Calculated properties

RbTc(PO₄)₂ in C2/m was studied in HSE, where its computed electronic band gap equals 0.36 eV.
Within r²SCAN, Sc₃CuGa₂ in P3̄m1 is found to have a bulk modulus B of 89 GPa.
NaBa₂Cu₃O₆ in Fmmm was studied in r²SCAN, where its E_form equals -1.66 eV per atom.
Within r2SCAN+rVV10, AgAsSe₂ in R3̄ is found to have an electron effective mass m* of 0.74 m_0.
Within r2SCAN+rVV10, Rb₂AgVSe₄ in Fddd is found to have an elastic modulus c11 of 58.1 GPa, an elastic modulus c12 of 15.5 GPa, an elastic modulus c13 of 9.4 GPa, an elastic modulus c22 of 27.2 GPa, an elastic modulus c23 of 11.3 GPa and an elastic modulus c33 of 30.5 GPa.
Within r2SCAN+U, Li2MgCrF6 in P1 is found to have a shortest Li–F distance of 1.86 Å, a shortest Mg–F distance of 1.96 Å and a shortest Cr–F distance of 1.98 Å.
Within r2SCAN+U, RaNi₄O₈ in R3̄m is found to have an occupation n_3d per Ni atom of 8.0, an occupied Ni 3d band centre relative to the VBM of -4.17 eV, an occupation n_2p per O atom of 4.9 and an occupied O 2p band centre relative to the VBM of -3.85 eV.
Within r²SCAN, La₂IrAl₃ in R3̄m is found to have a La 5d projected DOS at the Fermi level (states/eV per La atom) of 0.45, a La 4f projected DOS at the Fermi level (states/eV per La atom) of 0.064, an Ir 5d projected DOS at the Fermi level (states/eV per Ir atom) of 0.34 and an Al 3p projected DOS at the Fermi level (states/eV per Al atom) of 0.16.
Within r2SCAN+rVV10 shifted to the HSE06 gap, C₂₂H₂₂CoN₄O₆ in P1̄ is found to have a n(0) of 1.74, an optical permittivity ε_opt of 3.02, an optical constant n at 589 nm of 1.79, a long-wavelength birefringence of 0.372, a 589 nm birefringence of 0.443 and an Abbe value of 18.
β-copper(I) tetrachloroaluminate was studied in r2SCAN+rVV10, where its bulk modulus B equals 16 GPa.
Ba₆PtS₅ in C2/m was studied in r2SCAN+rVV10, where its computed electronic band gap equals 2.86 eV.
AgHgAt₂ in P1̄ was studied in r2SCAN+rVV10, where its V_zz at the Ag nucleus equals 1.54 ×10²¹ V/m² and its EFG asymmetry parameter η at the Ag site equals 0.58.
Within r²SCAN, RbBe2RhF8 in R-3m is found to have a r2SCAN-calculated gap in the absence of spin-orbit effects of 2.61 eV.
Within r2SCAN+rVV10, KAg₂PuCl₆ in R3̄ is found to have a shortest Ag–Cl distance of 2.68 Å, a shortest Pu–Cl distance of 2.72 Å and a shortest K–Cl distance of 3.05 Å.
Cu₁₄AuAs in Amm2 was studied in r²SCAN, where its average QTAIM charge of Cu equals 0.05 e, its average QTAIM charge of Au equals -0.55 e and its average QTAIM charge of As equals -0.22 e.
Within r²SCAN, NaLiPbF₆ in P3̄1c is found to have an absolute value of eQV_zz/h at the lithium nucleus of 0.043 MHz, a frequency of the uppermost Li NQR line of 0.022 MHz, a V_zz at the Pb nucleus of 11.2 ×10²¹ V/m², an EFG asymmetry parameter η at the Pb site of 0.00, a V_zz at the F nucleus of 12.9 ×10²¹ V/m² and an EFG asymmetry parameter η at the F site of 0.23.
Within r²SCAN, CaAlGe₂ in P3̄m1 is found to have a V/N of 22.0 Å^3/atom.
ZnNiF₅ in C2/c was studied in r2SCAN+U shifted to the HSE06 gap, where its n(0) equals 1.76, its optical permittivity ε_opt equals 3.08, its optical constant n at 589 nm equals 1.84, its long-wavelength birefringence equals 0.372, its 589 nm birefringence equals 0.479 and its Abbe value equals 11.
Within r2SCAN+U, CrTa₂O₆ in P2₁/c is found to have a hole effective mass along [100] of 1.4 m_0, a hole effective mass along [010] of 1.4 m_0 and an effective mass of holes along c* of 35 m_0.
Ni2PtZn2 in C2/m was studied in r²SCAN, where its average QTAIM atomic volume of Ni equals 11.4 Å³, its average QTAIM atomic volume of Pt equals 18.1 Å³ and its average QTAIM atomic volume of Zn equals 10.8 Å³.
Within r2SCAN+U+rVV10, NiMn₃O₈ in R3̄m is found to have a V/N of 10.3 Å^3/atom.
MgZr₂Ag in P4mm was studied in r²SCAN, where its ratio of absorption cross-section to particle volume for a small sphere suspended in water at wavelengths of 400 to 700 nm equals 15 μm²/μm³ and its ratio of absorption cross-section to particle volume for a small sphere suspended in water at wavelengths of 700 to 1350 nm equals 4.1 μm²/μm³.
Within r2SCAN+rVV10 shifted to the HSE06 gap, LiTlUSe₃ in Cmcm is found to have a n(0) of 2.55, an optical permittivity ε_opt of 6.50, an optical constant n at 589 nm of 2.79, a long-wavelength birefringence of 0.165, a 589 nm birefringence of 0.233 and a threshold energy for direct absorption of 1 per micrometer of 2.27 eV.
Within r²SCAN, CdZnS₂ in Pna2₁ is found to have an electron DOS effective mass of 0.18 m_0, an effective density of states in the conduction band at 300 K of 2e+18 cm⁻³, an energy difference between the first and second conduction bands of 1.20 eV, a hole mass of 1.2 m_0, a m_dh* of 1.7 m_0 and an effective density of states for holes at T = 300 K of 5.6e+19 cm⁻³.
CaLaZn₄ in F4̄3m was studied in r²SCAN, where its imaginary part of the interband dielectric function at 0.5 eV equals 71, its imaginary part of the interband dielectric function at 0.75 eV equals 38, its imaginary part of the interband dielectric function at 1 eV equals 70, its imaginary part of the interband dielectric function at 1.25 eV equals 66, its imaginary part of the interband dielectric function at 1.5 eV equals 35 and its imaginary part of the interband dielectric function at 2 eV equals 19.
Within r²SCAN, Ni₂SnBi in Pmmn is found to have a V/N of 18.0 Å^3/atom.
Within r²SCAN, ScRh₆Ga₅ in Cmmm is found to have a CIE L* of 73, a redness (a*) of 0.00, a CIELAB b* of -2 and a chroma C* of 2.
Within r²SCAN, U₂Pu₃NbN₆ in C2/m is found to have a V/N of 14.1 Å^3/atom.
Rb₂SrMnI₆ in R3̄ was studied in r2SCAN+U+rVV10, where its V/N equals 42.8 Å^3/atom.
Within r²SCAN, CuMg₂Ta₂O₈ in C2/c is found to have an electron effective mass m* of 4.50 m_0.
Within r²SCAN, Cr₃IrB₃ in Cmcm is found to have a bare plasma frequency ω_pl of 1.79 eV, a Fermi velocity v_F (rms) of 1.81 ×10⁵ m/s, a product of resistivity and mean free path of 29.8 ×10⁻¹⁶ Ω m², a minimum plasma energy ħω_p of 0.60 eV, a maximum Drude plasma frequency of 2.57 eV and a ρ_0λ along the best axis of 15.0 ×10⁻¹⁶ Ω m².
Sc₃In₃UTe₈ in R3̄m was studied in r2SCAN+rVV10, where its μ_0M equals 0.058 T and its spin polarization P at the Fermi energy equals 73 %.